Computed values

According to r2SCAN meta-GGA, Cr₄As₃ (Cm) has a formation enthalpy of -0.31 eV per atom. According to r2SCAN meta-GGA, perovskite strontium hafnium sulfide has a formation enthalpy of -2.09 eV per atom. At the r2SCAN+U level, a randomly substituted solid solution of SrMoₓCo₁₋ₓO₃ (x = 0.75) (P4/mmm) (remark: The cell didn't keep the structure that is given, since the atoms of one kind of site moved 0.19 Å together, so its values are those of a distorted form; One of its two starts of the spins gave no result, and may have been far lower, so its energies are only upper limits) shows a formation enthalpy of -2.55 eV per atom. According to r2SCAN meta-GGA, a randomly substituted solid solution of Cu₂Hg₀.₂₅Mn₀.₇₅SnS₄ (I4̄2m) has a formation enthalpy of -0.55 eV per atom. At the r2SCAN meta-GGA level, Mn₃CrP₆O₂₄ (R3) shows a formation enthalpy of -2.10 eV per atom. Experimentally, MgTiO3 (geikielite, R-3) has a formation enthalpy of -1572.6 kJ/mol (298.15 K). According to r2SCAN meta-GGA, LiNbO3-type MgTiO3 (R3c) has a formation enthalpy of -3.22 eV per atom. At the r2SCAN meta-GGA level, a randomly substituted solid solution of (AgₓCu₁₋ₓ)₂ZnSiS₄ (x = 0.75) (Pc) shows a formation enthalpy of -0.62 eV per atom. According to r2SCAN meta-GGA, bismuth oxysulphide (Pnnm) has a formation enthalpy of -1.04 eV per atom.